First-principles data

With hybrid DFT (HSE06), we obtain for Sr4Zn (No. 139) a lowest optical-branch frequency at the BZ center (negative for an imaginary mode) of 42.00 cm⁻¹.

With PET-MAD-S 1.6 (machine-learned potential), we obtain for CaZn2Sn (Fm-3m) a lowest optical-branch frequency at the BZ center (negative for an imaginary mode) of 106.8 cm⁻¹.